| formula | space group | theory | heat of formation [eV atom⁻¹] |
|---|---|---|---|
| RuPtPd<sub>2</sub>Si<sub>4</sub> (ruthenium platinum palladium silicide) | Pm | PET-OMat-S (machine-learned potential) | -0.60 |
| ordered Si<sub>0.5</sub>Sn<sub>0.5</sub> | P6<sub>3</sub>mc | LAK | 0.20 |